First-principles data

Formula  Symmetry  Method  Result
KNaMg2F6  Fm-3m  r2SCAN  shear modulus 50.4 GPa; modulus of elasticity in tension 125 GPa
Tl2AgCuF6  Fm-3m  HSE06  average volume per atom 16.1 Å3/atom